{"compound": "anion-substituted WZ Al0.67Sc0.33N ([As] = 4.17% of anions)", "system": "cell relaxed to zero stress, single Al32Sc16N46As2 SQS, all units switched together via the layered hexagonal phase", "method": "r2SCAN+rVV10", "remark": "this method missed its lab check; real films switch at far lower fields", "intrinsic coercive field from the path's steepest slope (forward) [MV/cm]": 29.4, "intrinsic coercive field from the path's steepest slope (backward) [MV/cm]": 31.0}
{"compound": "polar o-phase (Pca21) Hf0.5Zr0.5O2 containing uncompensated O vacancies at a site concentration of 3.12%", "system": "uniform switching with polar-spacer interchange, (111) film, ε_biax = 0%, one quasirandom Hf16Zr16O62 cell", "method": "LDA", "remark": "the same calculation in r2SCAN+rVV10 missed its lab check; real films switch at far lower fields", "intrinsic coercive field from the path's steepest slope (forward) [MV/cm]": 15.6, "intrinsic coercive field from the path's steepest slope (backward) [MV/cm]": 11.4}
{"compound": "Hf0.5Zr0.5O2:Sr (Pca2₁, 6.25% cation-site substitution, 3.12% of O sites vacant for charge balance)", "system": "uniform switching with polar-spacer interchange, (111) film, ε_biax = -2%, one quasirandom Hf15Zr15Sr2O62 cell", "method": "PBEsol", "remark": "the same calculation in r2SCAN+rVV10 missed its lab check; real films switch at far lower fields", "intrinsic coercive field from the path's steepest slope (forward) [MV/cm]": 7.0, "intrinsic coercive field from the path's steepest slope (backward) [MV/cm]": 1.5}
{"compound": "Si/C co-substituted wurtzite Al0.67Sc0.33N (8.33% of cation sites Si, 8.33% of anion sites C)", "system": "cell relaxed to zero stress, single Al28Sc16Si4C4N44 SQS, all units switched together via the layered hexagonal phase", "method": "LDA", "remark": "the same calculation in r2SCAN+rVV10 missed its lab check; real films switch at far lower fields", "intrinsic coercive field from the path's steepest slope (forward) [MV/cm]": 11.4, "intrinsic coercive field from the path's steepest slope (backward) [MV/cm]": 10.5}
{"compound": "polar orthorhombic (Pca21) ZrO2 with Ti on 12.5% of the cation sites", "system": "(111) film at 0% biaxial strain, one quasi-random Zr28Ti4O64 cell, uniform polarization reversal with the polar and spacer layers swapping roles", "method": "r2SCAN", "remark": "the same calculation in r2SCAN+rVV10 missed its lab check; real films switch at far lower fields", "intrinsic coercive field from the path's steepest slope (forward) [MV/cm]": 6.1, "intrinsic coercive field from the path's steepest slope (backward) [MV/cm]": 6.5}
{"compound": "wurtzite Al0.67Sc0.33N with Ca on 8.33% of the cation sites and Si on 8.33% of the cation sites", "system": "stress-free, one quasi-random Al24Sc16Si4Ca4N48 cell, uniform polarization reversal through the layered hexagonal structure", "method": "r2SCAN", "remark": "the same calculation in r2SCAN+rVV10 missed its lab check; real films switch at far lower fields", "intrinsic coercive field from the path's steepest slope (forward) [MV/cm]": 16.3, "intrinsic coercive field from the path's steepest slope (backward) [MV/cm]": 23.4}
{"compound": "polar Pca2₁ phase of Hf0.5Zr0.5O2 with 3.12 cat.% Ca and 3.12 cat.% W", "system": "σ = 0, one Hf15Zr15CaWO64 SQS supercell, coherent polarization reversal with polar/spacer layer exchange", "method": "r2SCAN", "remark": "the same calculation in r2SCAN+rVV10 missed its lab check; real films switch at far lower fields", "intrinsic coercive field from the path's steepest slope (forward) [MV/cm]": 10.6, "intrinsic coercive field from the path's steepest slope (backward) [MV/cm]": 8.8}
{"compound": "wurtzite-type AlN with calcium substituted on 8.33% and zirconium on 8.33% of the cation sites", "system": "(0001) film, -2% biaxial strain, Al40Ca4Zr4N48 SQS cell, homogeneous polarization switching via the h-BN-like structure", "method": "LDA", "remark": "the same calculation in r2SCAN+rVV10 missed its lab check; real films switch at far lower fields", "intrinsic coercive field from the path's steepest slope (forward) [MV/cm]": 38.3, "intrinsic coercive field from the path's steepest slope (backward) [MV/cm]": 36.6}
{"compound": "polar orthorhombic (Pca21) HfO2 with Y on 6.25% of the cation sites and W on 3.12% of the cation sites", "system": "stress-free, one quasi-random Hf29Y2WO64 cell, uniform polarization reversal with oxygen crossing the cation planes, through Pbcm", "method": "r2SCAN+rVV10", "remark": "this method missed its lab check; real films switch at far lower fields", "intrinsic coercive field from the path's steepest slope (forward) [MV/cm]": 17.8, "intrinsic coercive field from the path's steepest slope (backward) [MV/cm]": 17.7}
{"compound": "HfO2:Nd (Pca2₁, 6.25% cation-site substitution, 1.56% of O sites vacant for charge balance)", "system": "uniform cation-plane-crossing switching path through Pbcm (oxygen crosses), (111) film, ε_biax = 0%, one quasirandom Hf30Nd2O63 cell", "method": "PBEsol", "remark": "the same calculation in r2SCAN+rVV10 missed its lab check; real films switch at far lower fields", "intrinsic coercive field from the path's steepest slope (forward) [MV/cm]": 18.6, "intrinsic coercive field from the path's steepest slope (backward) [MV/cm]": 18.1}
{"compound": "wurtzite-type GaN with magnesium substituted on 8.33% and silicon on 8.33% of the cation sites", "system": "(0001) film, 0% biaxial strain, Ga40Mg4Si4N48 SQS cell, homogeneous polarization switching via the h-BN-like structure", "method": "r2SCAN+rVV10", "remark": "this method missed its lab check; real films switch at far lower fields", "intrinsic coercive field from the path's steepest slope (forward) [MV/cm]": 44.2, "intrinsic coercive field from the path's steepest slope (backward) [MV/cm]": 42.8}
{"compound": "HfO2:Gd (Pca2₁, 6.25% cation-site substitution, 1.56% of O sites vacant for charge balance)", "system": "uniform switching with polar-spacer interchange, (001) film, ε_biax = 0%, one quasirandom Hf30Gd2O63 cell", "method": "LDA", "remark": "the same calculation in r2SCAN+rVV10 missed its lab check; real films switch at far lower fields", "intrinsic coercive field from the path's steepest slope (forward) [MV/cm]": 18.1, "intrinsic coercive field from the path's steepest slope (backward) [MV/cm]": 15.8}